DFT results

Compound	Symmetry	Method	Modulus of rigidity [GPa]	Elastic modulus (E) [GPa]	Poisson ratio	ρ [g/cm³]	Bulk modulus [GPa]	Universal anisotropy index A^U
triclinic Y4Ti3O12	P-1	r2SCAN meta-GGA	60.2	158	0.31	4.79	138	0.41